formula & symmetry & case & functional & isotropic part of the nitrogen-14 hyperfine tensor [MHz] & ¹⁴N dipolar HFCC A_dip (A∥ = A_iso + 2A_dip) [MHz] & CQ(¹⁴N) [MHz] & asymmetry parameter of the electric-field-gradient (EFG) tensor & net unpaired spin inside the atomic Voronoi polyhedron [electrons] & spin-up minus spin-down s occupation in the atom's PAW sphere [electrons] \\
\hline
wurtzite AlN & P63mc & Hf on Al's site next to Ti on Al's site, charge +1, spin 1/2, about Cs symmetry, nucleus: N with 3 Al at 1.88 to 1.93 Å, 1 Ti at 2.04 Å and 1 Hf at 2.90 Å, 2.04 Å from the atom with the most spin & HSE06 & -2.44 & 1.90 & -0.70 & 0.17 & 0.040 & -0.001 \\